Computed values

Sn₂Sb₂Te₅ (space group #2), P-1 ordering, 50% unlike pairs | DFT-LDA (remark: doubtful: it includes the strain energy of another functional's geometry) | formation energy per atom: -0.13 eV atom⁻¹
Li₂ScBiS₄ (space group #12) | GGA-PBEsol | formation energy per atom: -1.28 eV atom⁻¹
WNbS₃Se (space group #156) | r²SCAN (remark: doubtful: it includes the strain energy of another functional's geometry) | formation energy per atom: -0.96 eV atom⁻¹
Li₅NbO₅ (space group #12) | GGA-PBEsol | formation energy per atom: -2.34 eV atom⁻¹